| Compound | Space group | Method | Interband imaginary permittivity ε″ at 0.5 eV | Interband imaginary permittivity ε″ at 0.75 eV | Interband imaginary permittivity ε″ at 1 eV | Interband imaginary permittivity ε″ at 1.25 eV | Interband imaginary permittivity ε″ at 1.5 eV | Interband imaginary permittivity ε″ at 2 eV |
|---|---|---|---|---|---|---|---|---|
| Ti3ON3 | I-43m, No. 217 | r2SCAN meta-GGA | 55 | 19 | 13 | 6.9 | 3.8 | 1.7 |
| CaFeO3 | Imma, No. 74 | r2SCAN+U | 3.8 | 4.2 | 5.7 | 7.9 | 7.8 | 4.5 |
| SrOs4Sb12 | Im-3, No. 204 | r2SCAN meta-GGA | 21 | 6.2 | 7.0 | 6.3 | 4.4 | 11 |
| ScRh8 | I4/mmm, No. 139 | r2SCAN meta-GGA | 215 | 115 | 74 | 57 | 45 | 26 |